1. Li2NpZrO6 in R3: r2SCAN meta-GGA Np-projected spin moment magnitude from a calculation with spin-orbit coupling 0.95 μB
2. ordered GeTe0.5S0.5 in P21/m: HSE06 hybrid DFT computed smallest direct gap 1.13 eV, computed Eg (with SOC) 0.83 eV, computed spin-orbit-corrected direct band-gap energy 1.10 eV
3. Cr3Pt12In in P4/mmm: r2SCAN meta-GGA average Bader volume per Cr atom 9.5 Å^3, average Bader volume per Pt atom 16.8 Å^3, average Bader volume per In atom 12.7 Å^3
4. Cs2MnSe3 in Cmcm: r²SCAN+rVV10 5p orbital population per Cs atom (occupied states) 6.0, centroid of the occupied Cs 5p PDOS (EF = 0) -8.54 eV, 3d orbital population per Mn atom (occupied states) 5.4, centroid of the occupied Mn 3d PDOS (EF = 0) -3.01 eV, 4p orbital population per Se atom (occupied states) 4.9, centroid of the occupied Se 4p PDOS (EF = 0) -2.07 eV
5. CsPaSb2 in R-3m: HSE06 hybrid DFT computed smallest direct gap 1.56 eV, computed Eg (with SOC) 1.12 eV, computed spin-orbit-corrected direct band-gap energy 1.47 eV
6. Pt6Cu5Sn in Cmmm: r2SCAN meta-GGA Bader partial charge averaged over Pt sites -0.51 e, Bader partial charge averaged over Cu sites 0.38 e, Bader partial charge averaged over Sn sites 1.16 e
7. CoIr3 in Imm2: r2SCAN meta-GGA Bader partial charge averaged over Co sites 0.60 e, Bader partial charge averaged over Ir sites -0.20 e
8. Sr3InGa3 in C2/m: r2SCAN meta-GGA 5s orbital population per In atom (occupied states) 1.2, centroid of the occupied In 5s PDOS (EF = 0) -5.67 eV, 5p orbital population per In atom (occupied states) 2.4, centroid of the occupied In 5p PDOS (EF = 0) -2.45 eV, 4s orbital population per Ga atom (occupied states) 1.3, centroid of the occupied Ga 4s PDOS (EF = 0) -5.95 eV
9. Gd4Zn5Ge6 in Cmc21: r2SCAN meta-GGA 4s orbital population per Ge atom (occupied states) 1.5, centroid of the occupied Ge 4s PDOS (EF = 0) -9.01 eV, 4p orbital population per Ge atom (occupied states) 3.5, centroid of the occupied Ge 4p PDOS (EF = 0) -2.91 eV
10. Ba3CaAl8 in R3m: r2SCAN meta-GGA 5p orbital population per Ba atom (occupied states) 5.9, centroid of the occupied Ba 5p PDOS (EF = 0) -13.52 eV, 3p orbital population per Al atom (occupied states) 2.5, centroid of the occupied Al 3p PDOS (EF = 0) -2.43 eV
11. Sc2Pt3CuSi4 in P-4m2: r2SCAN meta-GGA magnitude of the Cu quadrupole coupling constant 4.05 MHz, highest nuclear quadrupole resonance frequency of copper 2.02 MHz
12. Ti5Ru4Rh in P4/mmm: r2SCAN meta-GGA 3d orbital population per Ti atom (occupied states) 2.7, centroid of the occupied Ti 3d PDOS (EF = 0) -2.94 eV, 4d orbital population per Ru atom (occupied states) 7.4, centroid of the occupied Ru 4d PDOS (EF = 0) -3.23 eV, 4d orbital population per Rh atom (occupied states) 8.3, centroid of the occupied Rh 4d PDOS (EF = 0) -3.72 eV
13. ordered SnSe0.5S0.5 in Pmc21: r²SCAN+rVV10 computed energy gap 0.74 eV
14. Ti6Mo2Zn in C2/m: r2SCAN meta-GGA total magnetic moment per atom 0.37 Bohr magnetons per atom
15. Cs2RbCu2F7 in I4/mmm: r²SCAN+U formation energy relative to the convex hull 31 meV/atom, theoretical density 5.06 g/cc
16. NbP3O9 in Cc: r2SCAN meta-GGA energy separation between the spin-up and spin-down valence band maxima 4.32 eV, spin splitting between the conduction band edges 0.92 eV
17. Y2Fe2Ni15 in R-3m: r2SCAN meta-GGA average Bader volume per Y atom 14.0 Å^3, average Bader volume per Fe atom 11.1 Å^3, average Bader volume per Ni atom 12.4 Å^3
18. PdAuIn in I4mm: r2SCAN meta-GGA mean atomic volume 17.6 A^3/atom
19. Mg4Au3Sn in R-3m: r2SCAN meta-GGA mean atomic volume 18.8 A^3/atom
20. K2CeMnO4 in P2/m: r²SCAN+U me* (DOS) 20 m₀, electron effective density of states (Nc) at 300 K 2.3e+21 cm⁻³, ΔE to next CB (same spin) 0.00 eV, hole effective mass 6.1 m₀, mh* (DOS) 9.9 m₀, Nv at 300 K 7.8e+20 cm⁻³
21. MnPd7As2Te2 in I4/mmm: r2SCAN meta-GGA mean atomic volume 18.9 A^3/atom
22. PrMoO4Br in P-1: r2SCAN meta-GGA 4p orbital population per Br atom (occupied states) 5.5, occupied Br 4p band centre relative to the VBM -1.07 eV
23. BaRh2GeAs in I4mm: r2SCAN meta-GGA K0 78 GPa
24. MgZr3Co8 in R3m: r2SCAN meta-GGA Bader partial charge averaged over Mg sites 1.56 e, Bader partial charge averaged over Zr sites 1.42 e, Bader partial charge averaged over Co sites -0.73 e